Simulation summary

ScIr2Al3 (No. 191) by r2SCAN meta-GGA -> E_form -0.85 eV per atom
Ti6HfNb2In3 (No. 65) by r2SCAN meta-GGA -> E_form -0.17 eV per atom
MgGa2SiN4 (No. 25) by DFT (PBEsol) -> E_form -0.84 eV per atom
AgCuSn2 (No. 123) by WC -> E_form 0.14 eV per atom
ScHfIr2 (No. 123) by DFT (PBEsol) -> E_form -0.94 eV per atom
CdHfN2 (No. 166) by DFT-LDA -> E_form -1.06 eV per atom
ScClIBr (No. 5) by r2SCAN+D3(BJ) -> E_form -2.12 eV per atom
ordered InSe0.25S0.75 (No. 8) by HSE06+D3(BJ) -> E_form -0.67 eV per atom
Cu10AgAu (C2/m) by DFT (PBEsol) -> E_form 0.02 eV per atom
FeSn2 (Fmmm) by HSE06 hybrid DFT -> E_form 0.08 eV per atom
CdAlBiTe (No. 160) by r2SCAN meta-GGA -> E_form -0.29 eV per atom
HfNiAl5 (No. 123) by DFT (PBEsol) -> E_form -0.43 eV per atom
Li3SbS4 (No. 215) by HSE06 hybrid DFT -> E_form -0.93 eV per atom
ScB4N5 (No. 119) by r2SCAN meta-GGA -> E_form -1.00 eV per atom
NiCu3 (No. 221) by MACE-MPA-0 (machine-learned potential) -> E_form 0.01 eV per atom
ordered Cs0.5Rb0.5CaAs (No. 99) by r2SCAN meta-GGA -> E_form -1.05 eV per atom
Zr6GaGe (No. 187) by N12 -> E_form -0.41 eV per atom
TaPd (No. 129) by DFT (PBEsol) -> E_form -0.37 eV per atom
GaAl3As4 (Pmm2) by DFT-LDA -> E_form -0.45 eV per atom
YPd2As2 (No. 164) by OFR2 -> E_form -0.84 eV per atom
Mg3ZnO (Pm-3m) by HSE06 hybrid DFT -> E_form -0.91 eV per atom
Ga3AlPAs3 (Pmm2) by PET-OMAD-S (machine-learned potential) -> E_form -0.36 eV per atom
MgCd2Zn3S6 (No. 8) by HSE06 hybrid DFT -> E_form -0.99 eV per atom
ZrTiS4 (Imma) by DFT (PBEsol) -> E_form -1.46 eV per atom